Simulation summary

According to r2SCAN on HSE06 geometries, the point defect V$_{\mathrm{Al}}$ in theta-aluminium oxide (charge -2, spin 1/2, on the Al site with 4 O at a mean 1.77 Å, about Cs symmetry, nucleus: Al with 4 O at 1.73 to 1.77 Å, 3.18 Å from the atom with the most spin) (remark: the isotropic part lacks core polarization) has an isotropic component of the aluminum-27 hyperfine interaction of -0.57 MHz and a ²⁷Al anisotropic hyperfine constant b (A∥ = a + 2b) of 0.58 MHz.
At the r2SCAN+rVV10 level, the reaction 1/2 Cl2(g) → Cl(surface) on Ru(0001) precovered with 1/4 ML O in hcp hollow sites (2×2) after adsorption of 7.9 Cl atoms per nm² (1.01 nm² cell) (remark: this method missed its lab check) shows a cumulative average reaction energy up to this coverage, starting from zero of -2.10 eV and a ΔE$_{r}$ averaged over the coverage interval starting at 4.0 nm⁻² and ending at this coverage of -1.83 eV.
At the rev-vdW-DF2 level, Al/Rh-terminated RhAl(110) with one Al atom 2.2 Å below the surface replaced by S (remark: this method missed its lab check on pure metals) shows a S_Al defect formation energy with chemical potentials from gas-phase H$_{2}$S minus H$_{2}$ for S and the elemental solid for Al of 2.88 eV and a seg. energy (ref. like site at depth 4.3 Å, negative favors this site) of -0.78 eV.
At the one-shot HSE06 on r2SCAN+rVV10 orbitals and geometries level, a free-standing (111) film of 5 cation layers cut from polar orthorhombic (Pca21) HfO2 (polar axis c, with 1 H2O taken up on each face and 1 × (H⁺ taken off on the positive face and H⁺ added on the negative face) per 45 Å² cell) (remark: this method missed its lab check; sensitive to the arrangement of H; the k-mesh can miss a band edge) shows an ionisation energy from the bulk band edge (polarisation's positive face) of 7.78 eV and an IE from the bulk valence band edge (P⁻ face) of 7.13 eV.
According to TASK, an interface-adjacent O vacancy in the SiO$_{2}$/4H-SiC(11-20) heterostructure (2.2 Å into the amorphous SiO2 from interface 2, at a site bonded to 2 Si) (remark: one site in one model; one charge is only metastable; not converged with the cell's size; the same calculation in HSE06 missed its lab check) has a thermodynamic charge-state transition energy (+2/0) measured from the valence band top of 4H-SiC of -0.80 eV.
At the ωB97M-V//ωB97X-D3(BJ) level, the gas-phase dissociation MoCpMe(CO)⁺ → MoCp(CO)⁺ + CH3 (remark: not checked against measurements) shows a dissociation energy at 0 K of 2.62 eV.
According to hybrid DFT (HSE06), the V$_{\mathrm{O}}$–Sn$_{\mathrm{Ga}}$ center in monoclinic indium gallium zinc oxide (InGaZnO$_{4}$) (P2/m, monoclinic) (with its cations ordered, on the O site with 1 Ga + 3 In neighbours at a mean 2.15 Å, net spin 0 μB at charge +3 and 1 μB at charge +2, in a metastable form at charge +2) (remark: one charge is never the lowest (negative U); the pair isn't bound at some charges; one vibration describes it poorly; such barriers missed their lab check, and real ones can be far lower) has a height of the crossing point above the initial-state minimum in the configuration coordinate diagram, hole capture at q = +2 of 0.00 eV.
At the PBEsol on r2SCAN geometries level, an added Cu atom in a-Y$_{2}$Si$_{2}$O$_{7}$ (charge +1, mean over cells) (remark: not checked against measurements; a learned potential made the glass) shows a migration barrier over 10 Å from the lowest-energy site of 1.46 eV.